Calculated properties

Within PET-OMat-S+D3(BJ) (machine-learned potential), SbNS2F6 (#12) (pressure: 3 GPa) (remark: without LO-TO splitting) is found to have a highest phonon wavenumber at q = 0 (without LO–TO splitting) of 1527 1/cm. Ca2BiBr (#166) (uniaxially strained by +2% along [0001], zero transverse strain) was studied in r²SCAN (remark: without LO-TO splitting), where its highest phonon wavenumber at q = 0 (without LO–TO splitting) equals 199 1/cm. Within PBEsol, Ni4AuAl3 (P4/mmm) (remark: without LO-TO splitting) is found to have a highest phonon wavenumber at q = 0 (without LO–TO splitting) of 361 1/cm. Within PET-OMat-S (machine-learned potential), LiMgAgTe2 (#119) (remark: without LO-TO splitting) is found to have a highest phonon wavenumber at q = 0 (without LO–TO splitting) of 255 1/cm. HfRhNiCu (#47) (under biaxial strain of +1.6% in the (001) plane, other dimensions fixed) was studied in PET-OMat-S (machine-learned potential) (remark: without LO-TO splitting), where its highest phonon wavenumber at q = 0 (without LO–TO splitting) equals 216 1/cm. Within PBEsol, TaNbAsP (#7) (under biaxial strain of +1% in the (010) plane) (remark: without LO-TO splitting) is found to have a highest phonon wavenumber at q = 0 (without LO–TO splitting) of 371 1/cm. Within PBEsol, In2CoNiSb2 (#160) (under biaxial strain of -1% in the (10-10) plane) (remark: without LO-TO splitting) is found to have a highest phonon wavenumber at q = 0 (without LO–TO splitting) of 207 1/cm. BaZn2GeSi (I4mm) was studied in PBEsol (remark: without LO-TO splitting), where its highest phonon wavenumber at q = 0 (without LO–TO splitting) equals 313 1/cm. Co3PtGeSi3 (#146) (in the unit cell of Co3NiGeSi3) was studied in PBEsol (remark: without LO-TO splitting), where its highest phonon wavenumber at q = 0 (without LO–TO splitting) equals 437 1/cm. Within PBEsol, CuB2O4 (C2/c) (remark: not the ground state; without LO-TO splitting) is found to have a highest phonon wavenumber at q = 0 (without LO–TO splitting) of 1103 1/cm. SrMg2PAs (#156) was studied in vdW-DF3-opt1 (remark: without LO-TO splitting), where its highest phonon wavenumber at q = 0 (without LO–TO splitting) equals 294 1/cm. BaCaAg2P2 (#164) was studied in PBEsol (remark: without LO-TO splitting), where its highest phonon wavenumber at q = 0 (without LO–TO splitting) equals 252 1/cm.